DFT results

Crystal; Symmetry; System; Method; Remark; Result
NiW0.375Mo0.625O4; #13; substitutionally disordered alloy; hybrid DFT (HSE06); -; calculated electronic band gap 3.4 eV
Li4SeO5; #15; V(Li) center, at (0.11, 0.17, 0.44), Wyckoff 8f; hybrid DFT (HSE06); further charges may be stable; "(-1/0) defect level above the top of the valence band 1.08 eV; (-1/0) defect level below the bottom of the conduction band 3.73 eV"
YPd2GeSi; #107; (103)-oriented surface, top layer Pd, then Ge; DFT (r2SCAN); -; electron work function 4.1 eV
AcBi3S6; P21/m; Mg on Ac's site; r2SCAN+rVV10 with HSE06 band edges; -; "(-1/+1) defect level above the top of the valence band 0.74 eV; (-1/+1) defect level below the bottom of the conduction band 1.30 eV"
sapphire (aluminum oxide); -; C(Al)–O(i) center; DFT (r2SCAN); "some electrons of C_Al–O_i(-5) may be the host's own; C_Al–O_i(-5) may not be converged; the host may rearrange around C_Al(-3)"; E_bind (positive = bound) for C(Al)^-3 + O(i)^-2 -> (C(Al)–O(i))^-5 -0.43 eV
Ag2Zn3F8; C2/m; S on F's site, site 4i at 0.1 0 0.67; r2SCAN with HSE06 band edges; further charges may be stable; "unpaired-spin count for q = 0 1; unpaired-spin count for q = -1 0.00"
CaCr(PO4)2; #12; (001)-oriented surface, top layer a half-occupied layer of Ca, then O, from the bulk band edges; DFT (r2SCAN); -; E_vac − E_CBM 4.5 eV
yttrium scandate (YScO3); #185; F(O) center, 6c site at fractional coordinates (0.36, 0, 0.44), growth optimized for forming this defect; r2SCAN with HSE06 band edges; further charges may be stable; defect formation energy at the valence band maximum (q = +1) -4.35 eV
Mn3Co; #71; (011)-oriented surface, top layer Mn, then Co; DFT (r2SCAN); -; electron work function 3.8 eV
NbMo4; #12; (100)-oriented surface, top layer Mo, then Mo, Mo and Mo and, on the other side, top layer Nb, then Mo; DFT (r2SCAN); -; "mean specific surface energy 3.08 J/m²; mean tensile surface stress τ (in-plane average) 3.1 N/m"
Ca3SiO; Imma; neutral Si vacancy, Si-rich; DFT (r2SCAN); -; formation energy 3.1 eV
Ra2SrSe3; #164; Sr(i) center; r2SCAN+rVV10 with HSE06 band edges; -; "unpaired-spin count for q = +2 0.00; unpaired-spin count for q = +1 1"
Mg5CdS6; C2/m; Cd on S's site, site 4i at 0.24 0 0.76; DD-RSH-CAM; further charges may be stable; "(+1/+2) defect level above the top of the valence band 2.78 eV; (+1/+2) defect level below the bottom of the conduction band 0.90 eV; (0/+1) defect level above the top of the valence band 3.01 eV; (0/+1) defect level below the bottom of the conduction band 0.68 eV; (-1/0) defect level above the top of the valence band 3.29 eV; (-1/0) defect level below the bottom of the conduction band 0.40 eV"
Bi2Sn2S5; #164; -; r2SCAN+rVV10; -; "shortest Bi–S bond length 2.73 Å; shortest Sn–S bond length 2.87 Å"
YMgCu4; #216; isolated S impurity; DFT (r2SCAN); "it replaces Mg; with a chemical potential of -0.33 eV for the replaced atom"; solution enthalpy referenced to the pure solute element -0.97 eV
olivine-type calcium orthogermanate; -; neutral V(Ca) center, Wyckoff position 4a at (0, 0, 0), Ca-rich limit; DFT (r2SCAN); -; "defect formation energy without geometry optimisation 10.96 eV; change in net magnetisation 2 μ_B"
NaCuTiS3; #62; Nb(Ti) center; r2SCAN with HSE06 band edges; -; "(0/+1) defect level above the top of the valence band 0.54 eV; (0/+1) defect level below the bottom of the conduction band 0.42 eV"
Ba2GeP2; #14; As(P) center, crystallographic site 4e at (0.24, 0.1, 0.67), synthesis conditions most favoring the defect; r2SCAN+rVV10 with HSE06 band edges; -; defect formation energy E^f for a mid-gap Fermi level 0.11 eV
Ga0.633Ru0.367P; #216; substitutionally disordered alloy; DFT (r2SCAN); -; mean atomic volume 19 Å^3/atom
stephanite (Ag5SbS4); -; Sn(Sb) center, at the chemical potential limit most favorable to the defect; r2SCAN with HSE06 band edges; further charges may be stable; "defect formation energy at the valence band maximum (q = +1) 1.09 eV; defect formation energy at the valence band maximum (q = -1) 1.29 eV"
ordered ZnSe0.75S0.25; #160; Li(Zn) center, site 3a: 0 0 0.74; r2SCAN with HSE06 band edges; -; "(-1/0) defect level above the top of the valence band 0.11 eV; (-1/0) defect level below the bottom of the conduction band 2.36 eV"
molybdenite (molybdenum disulphide); #194; V(S) center; DD-RSH-CAM; -; "zero-phonon line energy E_ZPL for capture of a hole by the defect with charge -1 0.81 eV; structural relaxation energy after a defect of charge -1 captures a hole 0.10 eV; mean phonon energy Eph for capture of a hole by the -1 charge state 28 meV; lower-bound Huang-Rhys factor for capture of a hole by the defect with charge -1 3.7; classical activation barrier to radiationless hole capture at a centre of charge -1 1.18 eV; PL band maximum ħω_max for radiative capture of a VBM hole in charge state -1 0.70 eV"
Cr2S3; P-31c; (10-10) surface, ending in Cr3S4 over Cr2S4; DFT (r2SCAN); -; "out-of-plane displacement of outer sulfur atoms (positive away from the slab centre) 0.18 Å; out-of-plane displacement of outer chromium atoms (positive away from the slab centre) -0.32 Å"
Ag2CdSiSe2S2; #5; V(Se) center; r2SCAN with HSE06 band edges; -; "zero-phonon line energy E_ZPL for capture of a hole by the defect with charge +1 0.94 eV; structural relaxation energy after a defect of charge +1 captures a hole 0.49 eV; mean phonon energy Eph for capture of a hole by the +1 charge state 24 meV; lower-bound Huang-Rhys factor for capture of a hole by the defect with charge +1 20.1; classical activation barrier to radiationless hole capture at a centre of charge +1 0.11 eV; PL band maximum ħω_max for radiative capture of a VBM hole in charge state +1 0.46 eV"
SrBiBSe4; #12; -; r2SCAN+rVV10; -; "exfoliation energy per unit area 22.8 meV/Å^2; layer exfoliation energy (ΔE_exf) 78 meV/atom; interlayer binding energy without relaxation of the isolated layer 31.9 meV/Å^2; exfoliation energy for a more favorable stacking order 23.6 meV/Å^2"
V2O3(SeO4)2; #15; H(i) center; r2SCAN with HSE06 band edges; -; "(0/+1) defect level above the top of the valence band 2.44 eV; (0/+1) defect level below the bottom of the conduction band 1.30 eV"
neodymium tetraboride (NdB4); #127; (100)-oriented surface, top layer NdB, then B; DFT (r2SCAN); -; "out-of-plane displacement of outer boron atoms (positive away from the slab centre) 0.00 Å; out-of-plane displacement of outer neodymium atoms (positive away from the slab centre) 0.03 Å"
Sr4Cu3Mn2O4S4; #72; (010)-oriented surface, top layer a half-occupied layer of Cu2O2, then Sr2MnS2, CuO2, Sr2MnS2, Cu2O2 and Sr2MnS2; DFT (r2SCAN); -; surface formation energy 0.9 J/m²
PdGeS3; #12; F(S) center, Wyckoff 4i, at 0.13 0 0.97 in direct coordinates; r2SCAN+rVV10 with HSE06 band edges; -; spectral width of the emission at T = 300 K (h⁺ capture, initial q = 0) 0.46 eV
trirutile iron tellurate; -; (001)-oriented surface, top layer FeO2, then TeO2; r2SCAN+U; -; local magnetic moment of the topmost Fe atoms 3.78 μ_B
BeAl2SiN4; #121; V(Al) center, at the chemical potential limit most favorable to the defect; r2SCAN with HSE06 band edges; -; defect formation energy E^f for a mid-gap Fermi level 7.44 eV
hexagonal perovskite rubidium nickel chloride; -; (11-20)-oriented surface, top layer Cl, then RbNiCl; r2SCAN+U; -; "occupied surface-state energy referenced to the valence band top 0.48 eV; azimuthally averaged tensile surface stress -0.1 N/m"